DFT results

r2SCAN+rVV10 run on (001) face of silicon (2×1 structure, rest of the surface covered with H), band of the rock of SiH2 bonded to C and Ge (mixed with the rock of CH3 bonded to Si; one mode per cell) at the reacting site after the step SiH3CH3(g) → SiH2CH3* + H* (at the two atoms of one dimer (bare Ge and bare Ge)), A_cell = 2.4 nm² (remark: not checked against measurements; this method's intensities are noisy on Si and Ge, and weak ones by twofold or more; the product may have lower forms) finished: infrared band strength per cell for out-of-plane polarisation = 1.0 km/mol
r2SCAN+rVV10 run on amorphous SiO2 with 4.1 Si-CH3 per nm², band of the Si-C stretch of CH3 bonded to Si (mixed with the motion of the slab's own bonds; 4 modes per cell), A_cell = 1.5 nm² (remark: not checked against measurements; one small patch, and a learned potential made the glass; less sure, as it couples to atoms that were held) finished: infrared band strength per cell for out-of-plane polarisation = 92 km/mol
r2SCAN+rVV10 run on (0001) face of beta-Si3N4 carrying 6.0 NH2 sites and 6.0 NH sites per nm², band of the antisymmetric deformation of CH3 bonded to Si (4 modes per cell) at the reacting site after the step N-H* + SiMe3(NMe2) → N-SiMe2(NMe2)* + CH4, A_cell = 1.5 nm² (remark: not checked against measurements; the product may have lower forms) finished: infrared band strength per cell for out-of-plane polarisation = 1.3 km/mol
r2SCAN+rVV10 run on hydroxylated α-Al2O3(0001), with 5.1 terminal OH and 5.1 bridging OH per nm², band of the O-H stretch of OH bonded to Al (7 modes per cell), 1.4 nm² cell (remark: not checked against measurements) finished: infrared band strength per cell for out-of-plane polarisation = 180 km/mol
rev-vdW-DF2 run on bare Ru(0001), band of the up-and-down vibration of H bonded to three Ru (2 modes per cell) at the reacting site after the step H2 → H* + H* (H2 dissociates at a bond to H), 1.0 nm² cell (remark: not checked against measurements; the product may have lower forms) finished: infrared band strength per cell for out-of-plane polarisation = 0.3 km/mol